Formula; Symmetry; Theory; Remark; Result; experiment
magnesium aluminate spinel; No. 227; r2SCAN meta-GGA; the highest of several; long-wavelength LO phonon frequency ω_LO 855 cm⁻¹; -
cubic BaB6 (barium hexaboride); No. 221; MS2; -; formation energy -0.46 eV atom⁻¹; formation enthalpy -79.6 kcal/mol (298 K)